## SnO2 [Imma]
DFT (PBEsol) results
ρ: 3.850 g/cm^3
nearest-neighbor distance averaged over all atoms: 1.973 angstrom
lattice parameter a: 4.017 angstrom
cell length b: 12.85 angstrom
lattice constant c: 10.08 angstrom
average Sn-site bond length (4 nearest neighbors): 2.005 angstrom
experiment: SnO2 (cassiterite, P42/mnm): density = 7 g/cm³ (synthetic)